{"compound": "rhombohedral Ge2Ga2Te5", "space_group": "R3m, rhombohedral", "system": "-0.75% (0001) biaxial strain", "method": "rev-vdW-DF2", "unit-cell parameter a [Å]": 4.065, "lattice parameter c [Å]": 51.20, "crystallographic density Dx [g cm⁻³]": 6.275, "nearest-neighbor distance averaged over all atoms [Å]": 2.801, "shortest bond length from Ge to its first coordination sphere [Å]": 2.786, "lattice strain perpendicular to the (0001) planes [%]": 0.793}
{"compound": "monoclinic In3Ga3S2Se4", "space_group": "Cm, monoclinic", "method": "PBE+D3(BJ)", "unit-cell parameter a [Å]": 16.31, "cell parameter along the b axis [Å]": 3.839, "lattice parameter c [Å]": 11.96, "crystallographic density Dx [g cm⁻³]": 5.018, "nearest-neighbor distance averaged over all atoms [Å]": 2.507, "angle β between the conventional lattice vectors a and c [°]": 124.4}
{"compound": "TiSSe", "system": "2D sheet", "method": "DFT (PBEsol)", "unit-cell parameter a [Å]": 3.408, "nearest-neighbor distance averaged over all atoms [Å]": 2.443, "thickness between the outermost atoms [Å]": 2.979, "shortest bond length from S to its first coordination sphere [Å]": 2.387, "longest S–neighbour distance in the first coordination sphere [Å]": 2.387}
{"compound": "tetragonal CoNi2Fe", "space_group": "P4/mmm, tetragonal", "method": "DFT (PBE)", "unit-cell parameter a [Å]": 3.507, "lattice parameter c [Å]": 3.608, "crystallographic density Dx [g cm⁻³]": 8.686, "nearest-neighbor distance averaged over all atoms [Å]": 2.480}